First-principles data

| compound | space group | case | theory | remark | result |
|---|---|---|---|---|---|
| bulk MnCl2 | R-3m | etch reaction MnCl2(s) + 2 iPrOH(g) → Mn(OiPr)2(g) + 2 HCl(g) | rev-vdW-DF2//r2SCAN+rVV10 | only r2SCAN+rVV10 has a lab check's verdict | overall energy of reaction per atom etched 3.37 eV |
| gallium(III) antimonide | - | (H_i–V_Sb) defect complex, lowest-energy configuration for each charge state | DD-r2SCAN | not checked against measurements | lowest principal elastic dipole moment at charge +2 and EF = Ev (positive sign: defect expands the lattice) 5.3 eV; intermediate principal component of the defect elastic dipole in charge state +2, Fermi energy at the valence-band maximum, positive for a defect that expands the host 6.2 eV; largest principal elastic dipole component, q = +2, Fermi level referenced to and set at the VBM (positive sign for lattice dilation) 6.2 eV |
| amorphous phase of In-Ga-Zn-O with 1:1:2 cation stoichiometry | - | O atom (bonded to 2 In and 2 Zn at 2.01 to 2.21 Å), undefected host, quenched structure no. 8 | DFT-r2SCAN | such values missed their lab check; a learned potential made the glass | ¹⁷O quadrupolar coupling constant C_Q 3.43 MHz; asymmetry parameter η of the electric field gradient tensor 0.60 |
| reactant complex (RC) for the ligand-exchange reaction TiH2Br2 + BH3 → TiH3Br + BH2Br in the gas phase | - | S = 0 | ωB97X-D3(BJ) | - | relative entropy at 298 K and 1 bar (vs. separated reactants) -148.6 J/(mol K); additional inter-reactant Ti–B bond distance 2.10 Å; MBO of the extra Ti–B bond between the two reactants 0.66; additional inter-reactant Ti–H bond distance 1.95 Å; MBO of the extra Ti–H bond between the two reactants 0.28; additional inter-reactant H–B bond distance 1.25 Å |
| wurtzite CdS (P63mc) with I on 6.25% of the S sites (1.2×10²¹ cm⁻³) | - | periodic array of neutral dopants, at the undoped r2SCAN+rVV10 lattice | DFT-r2SCAN | not checked against measurements | difference in Fermi level depth in the conduction band (with SOC minus without, undoped host, rigid bands, equal electron count) -0.002 eV |
| unmodified anatase TiO2(001) | - | etch step CH3F(g) → CH3 (on 1 O) + F (on 1 Ti), with the surface's Ti-O parted (CH3F breaking its C-F bond), surface unit cell of 1.28 nm² | HSE06-D3(BJ)//r2SCAN+rVV10 | not checked against measurements; the surface is metastable, as it has a lower form | reactant adsorption energy before reaction (negative means binding) -0.75 eV; reaction energy ΔEr from the isolated reactants to the product -2.64 eV |
| theta-aluminum(III) oxide | - | (Si_Al–Si_Al) defect complex, charge +1, spin 1/2, on the Al site with 4 O at a mean 1.77 Å and the Al site with 4 O at a mean 1.77 Å, about Cs symmetry, nucleus: O with 2 Si at 1.73 Å and 1 Al at 1.88 Å, 1.73 Å from the atom with the most spin | DFT-HSE06 | this charge is never the stable one | ¹⁷O A-tensor eigenvalue of smallest magnitude -156 MHz; ¹⁷O principal hyperfine coupling constant (middle by magnitude) -157 MHz; ¹⁷O principal hyperfine coupling constant (largest in magnitude) -212 MHz; core-polarization contribution to the ¹⁷O isotropic hyperfine coupling constant 12.3 MHz |
| NiAl | Pm-3m | F-O pair (F off-centre on a vacant Ni site and O off-centre on a vacant Ni site), CsCl type structure, 108-site supercell, 2.40 Å apart, on lattice sites 2.86 Å apart, sharing no host neighbours, F beside 2 Al, O beside 4 Al | DFT-r2SCAN | not checked against measurements; may include binding to the vacancies beside the guests; the interaction reaches far, so further shells and periodic images may matter | binding energy (positive for attraction) 1.154 eV |
| the transition state of the gas-phase protolysis SiI(CH3)3 + HI → SiI2(CH3)2 + CH4 | - | singlet path | ωB97X-D3(BJ) | - | r_H–C (forming bond) 1.22 Å; Mayer bond order of the forming H-C bond 0.52 |
| amorphous-phase La2Hf2O7 | - | reaction La-O + HF → La-F + H-O of one molecule with one La-O bond, one La–O bond (2.43 Å, chosen for a low saddle-point energy), La under attack 5-fold coordinated by O, leaving O shared by 1 Hf and 2 La at 118° and 129° to the bond | r2SCAN on r2SCAN+rVV10 geometries | the same calculation in r2SCAN+rVV10 missed its lab check on reaction energies; a learned potential made the glass; other bonds change too; the search is unsure in glasses with a metal; the molecule falls apart with no barrier; the attacked bond doesn't fully break | ΔE_rxn (vs. free molecule + empty glass, negative = favourable) -1.73 eV |
| Cu hopping along the Ir/TiN coincidence interface (Ir(111) ∥ TiN(111), N-terminated) | - | 16:13 heterointerface supercell, azimuthal angle 13.9°, misfit strain of 0.8% and 0.8% accommodated in TiN | DFT-PBEsol | the same calculation in r2SCAN missed its lab check; an idealized interface | activation energy for diffusion along [-101] (including any defect formation energy) 1.75 eV; activation energy for diffusion along [1-21] (including any defect formation energy) 1.75 eV; change in diffusion activation energy from bulk to boundary (direction of lowest activation energy) -2.61 eV; activation energy in the easiest direction minus the bulk value, plus the segregation energy -3.79 eV |
| indium gallium oxide (amorphous, 1 In per 2 Ga) | - | O atom (bonded to 1 In and 2 Ga at 1.84 to 2.17 Å), undefected host, quenched structure no. 6 | DFT-r2SCAN | such values missed their lab check; a learned potential made the glass | ¹⁷O quadrupolar coupling constant C_Q -5.41 MHz; asymmetry parameter η of the electric field gradient tensor 0.83 |
| Al(CH3)2Cl adsorbed on Rh(100) | - | - | optB88-vdW//rev-vdW-DF2 | the same calculation in rev-vdW-DF2 missed its lab check on binding energies; some starts fell apart, so it may be short-lived | ΔG_ads (harmonic approximation, 200 °C, 10 Pa) -0.77 eV; ΔG_ads (harmonic approximation, 300 °C, 10 Pa) -0.49 eV; ΔG_ads (harmonic approximation, 400 °C, 10 Pa) -0.21 eV |
| gallium zinc oxide (amorphous, 2 Ga per 1 Zn) | - | O atom (of a hydroxyl; neighbours Ga at 1.87 Å (which has 4 O), Ga at 1.96 Å (3 O); H at 0.969 Å; 0.97 Å from the defect) at an O vacancy holding two H (charge +2; as one H on metal and a hydroxyl; the missing O was bonded to 2 Ga and 1 Zn; nearest metals Ga at 1.8 Å, Ga at 1.9 Å, Zn at 3.2 Å, Ga at 3.4 Å and Ga at 3.5 Å) | LAK ΔSCF on r2SCAN geometries | a learned potential made the glass; without the cell's charged background, about 0.2 eV higher per unit of positive charge | O 1s core-level shift (CLS) from the mean O binding energy in the pristine film 2.12 eV |
| clean Mo(110) surface | - | N atom (bonded to 2 C and Hf) of intact adsorbed Hf(NEtMe)4, surface concentration Γ = 0.65 nm⁻² | PBEsol ΔSCF on r2SCAN+rVV10 geometries | not checked against measurements; the hole is probably overscreened in this small cell; a charge-transfer final state, so the main line may lie higher | core-level N 1s binding-energy shift (relative to N bonded to 2 C and Hf in gaseous Hf(NEtMe)4, after adding the adsorbate-free surface's work function) 0.10 eV |
| NH2- and NH-covered beta-phase Si3N4(0001) (6.0 and 6.0 per nm², respectively) | - | adsorbed product of the step Hf-N-H* + Si2Cl6 → Hf-N-Si(SiCl3)Cl2* + HCl (earlier: HfCl4 binds at N-H and loses Cl as HCl, then NH3 replaces the grafted group's Cl with NH2, releasing HCl (three times); SiCl3 = trichlorosilyl), surface concentration Γ = 0.67 nm⁻² | r2SCAN on r2SCAN+rVV10 geometries | the product may have lower forms | ΔE_vac relative to the adsorbate-free surface 1.96 eV |